DFT results

SrCa$_{5}$SSe$_{3}$Te$_{2}$ (Cm, monoclinic) | HSE06 | theoretical density 3.918 g/cm³ | average nearest-neighbor distance 2.967 Å | a-axis length 18.87 Å | unit-cell edge length b 4.316 Å | unit-cell parameter c 8.684 Å | ∠(a, c) of the conventional cell 103.3 deg
Sr$_{2}$Au$_{3}$Al$_{6}$ (P-62m, hexagonal), (10-10) face, d$_{slab}$ = 13.7 Å | HSE06 (remark: doubtful: it includes the strain energy of another functional's geometry) | surface energy per unit area 0.98 J/m^2
Mg2Pd2In3 (C2/m), (100) surface, 13.7 Å film | r2SCAN+SOC (remark: doubtful: it includes the strain energy of another functional's geometry) | surface energy per unit area 0.95 J/m^2
Rb$_{2}$CuVS$_{4}$ (Fddd, orthorhombic), Ti atom occupying a vanadium lattice site, substituted fraction x = 1/4 | r²SCAN | a-axis length 5.476 Å | unit-cell edge length b 13.39 Å | unit-cell parameter c 23.74 Å | average of the 4 shortest interatomic distances from the doping site 2.259 Å | lattice volume change on a per-atom basis 1.212 %
Pd₂CeSi₂(100) surface (I4/mmm, No. 139), 4.1 Å slab | HSE06 | magnetic moment 0.23 μB/atom
ordered Mg$_{0.2}$Hg$_{0.8}$Se (I-4m2, tetragonal) | N12-SX | calculated band gap 0.36 eV
Ga$_{2}$B$_{4}$As$_{3}$Sb$_{3}$ (P3m1, trigonal), neutral As on the B site (site 2 of 4), 36 atoms per supercell, pure elements as reference | PBEsol | defect formation enthalpy ΔH$_{f}$ 1.79 eV
ordered Hf$_{0.25}$Zr$_{0.75}$TiMnRu (P-43m, cubic) | PBEsol | electronic DOS in a window of about ±0.4 eV centered on the Fermi energy 0.826 states/eV per atom | degree of spin polarisation around E$_{F}$ -19.54 % | maximum site-projected spin moment 0.387 Bohr magnetons | magnetocrystalline anisotropy energy (positive for an easy axis) 0.000 meV per atom | magneto-crystalline anisotropy energy (MAE) per volume (positive values favour an easy axis) 0.000 MJ/m³ | local orbital moment on the most magnetic species 0.012 Bohr magnetons
V7SiAl4C4 (Aem2), far pair | HSE06 | electronic DOS in a window of about ±0.4 eV centered on the Fermi energy 0.398 states/eV per atom
Y$_{3}$PtZn$_{2}$ (P-3m1, trigonal), (11-20) face, d$_{slab}$ = 9.8 Å | r2SCAN+SOC | electronic DOS in a window of about ±0.2 eV centered on the Fermi energy 0.609 states/eV per atom
Ca$_{2}$Ag$_{4}$ZnGa$_{3}$ (C222, orthorhombic), In atom occupying a Ga lattice site (4-fold site), substituted fraction x = 1/9 | HSE06 | electronic DOS in a window of about ±0.4 eV centered on the Fermi energy 0.391 states/eV per atom
ordered Hf$_{0.4}$Zr$_{0.6}$S$_{0.2}$Se$_{1.8}$ (Cm, monoclinic) | LDA | calculated band gap 0.30 eV
In$_{2}$GaAs$_{3}$ (R3, rhombohedral), Hf atom occupying an In lattice site (site 2 of 2), substituted fraction x = 1/8 | HSE06 | calculated maximum bandgap in the neighbourhood of the Fermi energy 0.808 eV | calculated energy gap between occupied and unoccupied states 0.000 eV
CsNa$_{2}$TaSeS$_{3}$ (Cm, monoclinic) | PBEsol | V/N 29.4 Å^3/atom
Ga$_{5}$Al$_{2}$Sb$_{7}$ (P1, triclinic), neutral Sb on the Ga site (site 2 of 3), 28 atoms per supercell, pure elements as reference | r2SCAN-L (remark: doubtful: it includes the strain energy of another functional's geometry) | defect formation enthalpy ΔH$_{f}$ 2.04 eV
Mg$_{2}$SiO$_{4}$ (Cmc2$_{1}$, orthorhombic), Co atom occupying a Si lattice site, substituted fraction x = 1/10 | PBEsol (remark: doubtful: the cell isn't fully relaxed) | total magnetization of the cell 1 Bohr magnetons | maximum site-projected spin moment 0.635 Bohr magnetons